Calculated properties

compound  symmetry  case  theory  result
Al3PAsSb  P3m1  on the lattice of Ga3PAsSb  r2SCAN  mean nearest-neighbour distance 2.439 angstrom; mean distance between the aluminum site and the 4 closest atoms 2.493 angstrom
Eu3HgSTe3  R3m  +3% biaxial strain in the (11-20) plane, other dimensions held  PBEsol  mean nearest-neighbour distance 3.079 angstrom; distance from mercury to the closest atom in its first coordination shell 3.076 angstrom; maximum distance from Hg to its first-shell neighbors 3.272 angstrom
hexagonal Zr$_{3}$O  P6$_{3}$22  +3% (11$\bar{2}$0) biaxial strain, out-of-plane dimension fixed  r2SCAN  mean nearest-neighbour distance 2.298 angstrom; distance from zirconium to the closest atom in its first coordination shell 2.289 angstrom; maximum distance from Zr to its first-shell neighbors 2.327 angstrom
monoclinic Cd$_{3}$Hg$_{2}$ZnTe$_{6}$  Cm  +3% (001) biaxial strain, out-of-plane dimension fixed  r2SCAN  mean nearest-neighbour distance 2.825 angstrom; distance from zinc to the closest atom in its first coordination shell 2.708 angstrom; maximum distance from Zn to its first-shell neighbors 2.785 angstrom
monoclinic SnCd$_{5}$Se$_{3}$TeS$_{2}$  Cm  shear strain of +1.5% between the [010] and [100] directions  r2SCAN  mean nearest-neighbour distance 2.785 angstrom; distance from tin to the closest atom in its first coordination shell 2.830 angstrom; maximum distance from Sn to its first-shell neighbors 2.968 angstrom
monoclinic Mg$_{2}$Sn$_{3}$O$_{8}$  C2/m  at the lattice parameters of Mg$_{2}$Ru$_{3}$O$_{8}$  r2SCAN  mean nearest-neighbour distance 2.004 angstrom; mean distance between the tin site and the 6 closest atoms 2.021 angstrom
orthorhombic CuBi  Pmma  +2% (001) biaxial strain, out-of-plane dimension fixed  r2SCAN+D3(BJ)  mean nearest-neighbour distance 2.659 angstrom; distance from copper to the closest atom in its first coordination shell 2.591 angstrom; maximum distance from Cu to its first-shell neighbors 3.223 angstrom
tetragonal Ti$_{3}$Cu$_{4}$  I4/mmm  +1.5% axial strain along [110] at fixed cross-section  PBEsol  mean nearest-neighbour distance 2.560 angstrom; distance from titanium to the closest atom in its first coordination shell 2.586 angstrom; maximum distance from Ti to its first-shell neighbors 3.120 angstrom
In5AlN3As3  P3m1  +1.5% shear strain between [0001] and [11-20]  r2SCAN  mean nearest-neighbour distance 2.248 angstrom; distance from nitrogen to the closest atom in its first coordination shell 1.881 angstrom; maximum distance from N to its first-shell neighbors 2.301 angstrom
monoclinic YSc$_{2}$Ga$_{3}$N$_{6}$  Cm  at the lattice parameters of YSc$_{2}$In$_{3}$N$_{6}$  PBEsol  mean nearest-neighbour distance 2.069 angstrom; mean distance between the gallium site and the 6 closest atoms 2.311 angstrom
monoclinic Ba$_{3}$Ag$_{2}$Sb$_{4}$  C2/m  shear strain of +4.5% between the [001] and [010] directions  r2SCAN  mean nearest-neighbour distance 3.036 angstrom; distance from barium to the closest atom in its first coordination shell 3.576 angstrom; maximum distance from Ba to its first-shell neighbors 3.881 angstrom
Ruddlesden-Popper Ba2SnO4  I4/mmm  +1.5% shear strain between [110] and [001]  HSE06  mean nearest-neighbour distance 2.229 angstrom; distance from tin to the closest atom in its first coordination shell 2.061 angstrom; maximum distance from Sn to its first-shell neighbors 2.077 angstrom